DFT-r2SCAN run on an O vacancy with 2 N in place of 2 O beside it near the interface of amorphous SiO2 on amorphous InGaZnO4 (model 2), 6.6 Å into the amorphous InGaZnO4 from interface 1 (remark: one site in one model; one charge is only metastable; the defect moves or rebonds away from this site; an unsure charge correction; the same calculation in HSE06 missed its lab check) finished: E(+2/+1) − EV, with EV of amorphous InGaZnO4 = 3.26 eV